First-principles data

Crystal & System & Functional & Remark & Result \\
\hline
amorphous SiO2 surface with an OH density of 4.1 nm⁻² & reaction O-H* + MoO2Br2 → O-MoO2Br* + HBr at a full inhibitor layer of acetic acid (bound by AcOH + OH* → C2H3O2* + H2O; 3.4 per nm²), less one molecule per cell,, A = 1.45 nm², P = 10 Pa & transition-state theory on HSE06-D3(BJ)//r2SCAN+rVV10 & not checked against measurements; one patch of a glass that a learned potential made; the slab has a lower form; with estimated vibrations & Arrhenius activation energy at 400 °C, relative to the adsorbed state 0.94 eV; log10 of the first-order rate constant for reaction of the adsorbed species, in s⁻¹, at 400 °C 6.2; log10 of the backward rate constant (s⁻¹) at 400 °C 9.3; kB T² d ln k_des/dT for the gaseous product at 400 °C 0.29 eV; log10(k_des/s⁻¹) of the gaseous product at 400 °C 12.5; log10 of the probability of reaction per gas-surface collision at 400 °C -4.7 \\
amorphous Al2O3 surface with an OH density of 7.2 nm⁻² & reaction O-H* + GaMe3 → O-GaMe2* + CH4 (GaMe3 = trimethylgallium), A = 1.11 nm², P = 10 Pa & transition-state theory on HSE06-D3(BJ)//r2SCAN+rVV10 & r2SCAN+rVV10 missed its lab check on sticking probabilities; includes a surface proton's move; one patch of a glass that a learned potential made; the slab has a lower form & Arrhenius activation energy at 250 °C, relative to the adsorbed state 0.46 eV; log10 of the first-order rate constant for reaction of the adsorbed species, in s⁻¹, at 250 °C 8.5 \\
clean Cu(111) surface & reaction RuO4 → RuO3* + O* at a full inhibitor layer of CF3COOH (bound by CF3COOH → C2O2F3* + ½ H2; 6.1 per nm²), less one molecule per cell,, A = 1.48 nm², P = 10 Pa & transition-state theory on r2SCAN+rVV10 & not checked against measurements; the inhibitors move aside, over an unknown barrier; with estimated vibrations & Arrhenius activation energy at 250 °C, relative to the adsorbed state 1.04 eV; log10 of the forward prefactor in s⁻¹ at 250 °C, with the adsorbed state as the initial state 13.2; log10 of the first-order rate constant for reaction of the adsorbed species, in s⁻¹, at 250 °C 3.2; log10 of the backward rate constant (s⁻¹) at 250 °C 9.0; log10 of the site-normalized forward reaction rate in s⁻¹ at 250 °C, treating the reaction as irreversible 3.1 \\
bare Co(0001) & reaction MoCl5 → MoCl4* + Cl* at a full inhibitor layer of 3-hexyne (bound by hexyne → C6H9* + ½ H2; 3.4 per nm²), 1.47 nm² cell, gas at 10 Pa & transition-state theory on r2SCAN+rVV10 & not checked against measurements; each molecule is taken to wait as the bound ion; from a constrained structure, not a true saddle; the adsorbed precursor is ionized, so this holds only at about one per cell; with estimated vibrations & Arrhenius activation energy at 400 °C, relative to the adsorbed state 0.37 eV; log10 of the forward prefactor in s⁻¹ at 400 °C, with the adsorbed state as the initial state 12.1; log10 of the first-order rate constant for reaction of the adsorbed species, in s⁻¹, at 400 °C 9.3; log10 of the site-normalized forward reaction rate in s⁻¹ at 400 °C, treating the reaction as irreversible 4.1 \\
bare TiN(100) & reaction IMe → C5H7N2* + H* (by C-H scission, on the surface's metal atoms; IMe = 1,3-dimethylimidazol-2-ylidene), 1.16 nm² cell, gas at 10 Pa & transition-state theory on rev-vdW-DF2//r2SCAN+rVV10 & this method missed its lab check on sticking probabilities & Arrhenius activation energy at 250 °C, relative to the adsorbed state 1.32 eV; log10 of the first-order rate constant for reaction of the adsorbed species, in s⁻¹, at 250 °C -0.1; log10 of the backward rate constant (s⁻¹) at 250 °C 2.3; log10 of the probability of reaction per gas-surface collision at 250 °C -5.4 \\
β-Si3N4(0001) with 6.0 OH and 6.0 NH per nm², carrying the product of Mo(CO)6 → Mo(CO)5* + CO & reaction Mo(CO)5* + H2 → Mo(CO)5(H2) (which leaves the surface), 1.50 nm² cell, gas at 10 Pa & transition-state theory on HSE06-D3(BJ)//r2SCAN+rVV10 & not checked against measurements; the saddle may be that of another motion; the slab has a lower form & Arrhenius activation energy at 250 °C, relative to the adsorbed state 0.65 eV; log10 of the first-order rate constant for reaction of the adsorbed species, in s⁻¹, at 250 °C 6.4; log10 of the backward rate constant (s⁻¹) at 250 °C 8.5; log10 of the probability of reaction per gas-surface collision at 250 °C -6.6 \\
amorphous HfO2 surface with an OH density of 6.7 nm⁻² & reaction O-H* + Ru(tmm)(CO)3 → O-Ru(CO)3(tmm·H)* (Ru(tmm)(CO)3 = tricarbonyl(trimethylenemethane)ruthenium), A = 1.19 nm², P = 10 Pa & transition-state theory on ωB97M-V//r2SCAN+rVV10 & r2SCAN+rVV10 missed its lab check on sticking probabilities; one patch of a glass that a learned potential made & Arrhenius activation energy at 250 °C, relative to the adsorbed state 1.45 eV; log10 of the first-order rate constant for reaction of the adsorbed species, in s⁻¹, at 250 °C -2.6; log10 of the backward rate constant (s⁻¹) at 250 °C 1.4; log10 of the site-normalized forward reaction rate in s⁻¹ at 250 °C, treating the reaction as irreversible -7.5 \\
amorphous MoO3 with 4.1 OH/nm² (model of the native oxide on Mo) & reaction Ru(chd)(CO)3 → Ru(chd)(CO)2* + CO (Ru(chd)(CO)3 = tricarbonyl(1,3-cyclohexadiene)ruthenium), A = 1.46 nm², P = 10 Pa & transition-state theory on r2SCAN+rVV10 & this method missed its lab check on sticking probabilities; an electron probably moves on adsorption; from a constrained structure, not a true saddle; one patch of a glass that a learned potential made; with estimated vibrations & Arrhenius activation energy at 250 °C, relative to the adsorbed state 1.03 eV; log10 of the forward prefactor in s⁻¹ at 250 °C, with the adsorbed state as the initial state 12.6; log10 of the first-order rate constant for reaction of the adsorbed species, in s⁻¹, at 250 °C 2.7 \\
amorphous WO3 surface bearing 4.1 OH groups per square nanometer, a model of the native oxide on W metal & reaction O-H* + MoO2Cl2 → O-MoO2Cl* + HCl, A = 1.46 nm², P = 10 Pa & transition-state theory on rev-vdW-DF2//r2SCAN+rVV10 & this method missed its lab check on sticking probabilities; a lower path may exist; one patch of a glass that a learned potential made; other bonds change too & Arrhenius activation energy at 250 °C, relative to the adsorbed state 0.33 eV; log10 of the first-order rate constant for reaction of the adsorbed species, in s⁻¹, at 250 °C 8.8; log10 of the backward rate constant (s⁻¹) at 250 °C 10.9; log10 of the probability of reaction per gas-surface collision at 250 °C -4.0 \\
bare W(110) & reaction Hf(OtBu)4 → C16H35HfO4* + H* (by C-H scission; Hf(OtBu)4 = tetrakis(tert-butoxo)hafnium) at a full inhibitor layer of 3-hexyne (bound by hexyne → C6H9* + ½ H2; 3.4 per nm²), 1.48 nm² cell, gas at 10 Pa & transition-state theory on optB88-vdW//r2SCAN+rVV10 & not checked against measurements; with estimated vibrations & Arrhenius activation energy at 250 °C, relative to the adsorbed state 2.64 eV; log10 of the first-order rate constant for reaction of the adsorbed species, in s⁻¹, at 250 °C -15.7; log10 of the backward rate constant (s⁻¹) at 250 °C 9.0; log10 of the probability of reaction per gas-surface collision at 250 °C -26.7 \\
clean Mo(110) surface & reaction Mo(PhEt)2 → C16H19Mo* + H* (by C-H scission; Mo(PhEt)2 = bis(ethylbenzene)molybdenum) at a full inhibitor layer of 3-hexyne (bound by hexyne → C6H9* + ½ H2; 3.3 per nm²), less one molecule per cell,, A = 1.54 nm², P = 10 Pa & transition-state theory on rev-vdW-DF2//r2SCAN+rVV10 & not checked against measurements; with estimated vibrations & Arrhenius activation energy at 250 °C, relative to the adsorbed state 0.51 eV; log10 of the first-order rate constant for reaction of the adsorbed species, in s⁻¹, at 250 °C 7.6; log10 of the backward rate constant (s⁻¹) at 250 °C 2.8 \\
Cu2O(100) model of the Cu native oxide, with 5.6 bridging OH sites per nm² & reaction Ru(PhEt)(Et-chd) → Ru(PhEt)* + Et-chd (Ru(PhEt)(Et-chd) = (1-ethyl-1,4-cyclohexadiene)(ethylbenzene)ruthenium), A = 1.43 nm², P = 10 Pa & transition-state theory on r2SCAN+rVV10 & this method missed its lab check on sticking probabilities; a higher saddle may lie on the way; a lower path may exist; crowded by its periodic images; with estimated vibrations & Arrhenius activation energy at 250 °C, relative to the adsorbed state 2.42 eV; log10 of the forward prefactor in s⁻¹ at 250 °C, with the adsorbed state as the initial state 12.2; log10 of the first-order rate constant for reaction of the adsorbed species, in s⁻¹, at 250 °C -11.2 \\